First-principles data

Compound, Space group, System, Theory, Remark, Result
monoclinic AlB2N2P, "Cm, monoclinic", "O on the N site (next to 1 B), 5% O", r²SCAN+D3(BJ), -, calculated largest gap near EF 0.766 eV; calculated HOMO-LUMO gap 0.000 eV
Au3Cu, Pm-3m, "(111) surface, 6.9 Å film", PW91, -, average DOS within approximately ±0.2 eV of the Fermi level 0.428 states/eV per atom
monoclinic MoWS3Se, "Pm, monoclinic", "two-dimensional structure, 3 layers", HSEsol, doubtful, EA 4.95 eV
monoclinic AlGaO3 (100) surface, "C2/m, monoclinic", 5.8 Å film, PBE, -, E_vac − E_VBM 6.88 eV
Mo4S5SeTe2, Cm, -, LDA, -, enthalpy of formation -0.81 eV/atom
trigonal Mo4S5Se3, "P3m1, trigonal", "neutral vacancy on the S sublattice (site 5 of 5), 36-atom cell", PBE+D3(BJ), -, calculated largest gap near EF 0.249 eV; calculated HOMO-LUMO gap 0.000 eV
monoclinic GeSnO4, "P21/c, monoclinic", -, PBE, -, average bond length from Sn to its 6 closest atoms 2.074 Å
tetragonal TiIrO4 (titanium iridium oxide), "I-4m2, tetragonal", -, PBE, -, a-axis length 3.864 Å; c 9.876 Å; D_calc 6.849 g/cm³; mean nearest-neighbor separation 1.980 Å; minimum atomic pair distance r_min 1.976 Å